Computed values

r²SCAN gives the (101) surface of YTiGe in P4/nmm (ending in Y over Y) a work function of 3.14 eV.

r²SCAN predicts that the (100) surface plane of cubic Ti2Co6B in Fm-3m (Co4B-terminated, with Co beneath) has a work function of 4.96 eV.

r²SCAN predicts that the (010) surface of Pd5Ge in C2/m (ending in Pd5Ge over Pd5Ge) has a work function of 4.92 eV.

r²SCAN predicts that the (110) surface of BaMg12 in I4/mmm (ending in 2 Mg over 2 Mg and 2 Mg) has a work function of 3.53 eV.

r²SCAN predicts that the (011) surface plane of orthorhombic Zr2TiN in Immm (Ti-terminated, with Zr beneath) has a work function of 3.62 eV.

r²SCAN predicts that the (010) surface of La2YRhAl3Si2 in Amm2 (ending in La over Si) has a work function of 2.53 eV.

r²SCAN gives the (111) surface plane of L21 UAu2In (In-terminated, with Au beneath) a work function of 4.35 eV.

r²SCAN gives the (100) surface plane of A15 V3Al (V2Al-terminated, with V beneath) a work function of 4.39 eV.

r²SCAN predicts that the (010) surface plane of monoclinic Y2Ti3Si4 in P2_1/c (terminated by half a plane of Ti, with Si beneath) has a work function of 3.87 eV.

r²SCAN gives the (101) surface plane of tetragonal SrMnNiP2 in I-4m2 (P-terminated, with Ni beneath) a work function of 4.51 eV.

r²SCAN gives the (001) surface of YbFe2Ge2 in I4/mmm (ending in Yb over Ge) a work function of 2.66 eV.

r²SCAN gives the (101) surface plane of tetragonal CaGa2Al2 in I4/mmm (terminated by half a plane of Ca, with Al beneath) a work function of 3.17 eV.

r²SCAN predicts that the (010) surface plane of monoclinic Ca6Cu2Sn7 in C2/m (Ca6Cu2Sn7-terminated, with Ca6Cu2Sn7 beneath) has a work function of 3.46 eV.

r²SCAN gives the (101) surface plane of tetragonal MnAu4 in I4/m (Au-terminated, with Au, Au and Au beneath) a work function of 4.81 eV.

r²SCAN predicts that the (010) surface of Cu2ZnGeTe2S2 in Fmm2 (ending in Cu2Te2 over ZnGeS2) has a work function of 5.11 eV.

r²SCAN predicts that the (001) surface of CrRu6Al5 in Cmmm (ending in 3 Al over 3 Ru) has a work function of 3.00 eV.

r²SCAN gives the (001) surface plane of tetragonal SrCa15 in P4/mmm (SrCa-terminated, with 2 Ca beneath) a work function of 2.65 eV.

r²SCAN gives the (11-1) surface plane of monoclinic SnRuS in P2_1/c (S-terminated, with Sn beneath) a work function of 4.65 eV.

r²SCAN predicts that the (112) surface plane of tetragonal CaAl4 in I4/mmm (Al-terminated, with CaAl2 beneath) has a work function of 3.98 eV.

r2SCAN+rVV10 predicts that the (101) surface of BaCdSb2 in I4/mmm (ending in Sb over Sb and Cd) has a work function of 4.39 eV.

r²SCAN predicts that the (11-21) surface plane of hexagonal Zr3CoNiPdAl3 in P-6 (CoPd-terminated, with Zr beneath) has a work function of 4.05 eV.

r²SCAN predicts that the (001) surface plane of tetragonal Sc2RuIn in P4/mmm (In-terminated, with Sc beneath) has a work function of 3.82 eV.

r²SCAN predicts that the (010) surface plane of orthorhombic Zr2Se in Pnnm (terminated by Se (out of ZrSe), with Zr, Zr (out of ZrSe), Se, Zr, Zr2Se, Zr, Zr, Zr2Se, Zr, Se, ZrSe, Zr, Zr, ZrSe and Se beneath) has a work function of 3.55 eV.

r²SCAN gives the (100) surface plane of tetragonal Dy2MgGe2 in P4/mbm (Mg-terminated, with Ge beneath) a work function of 3.90 eV.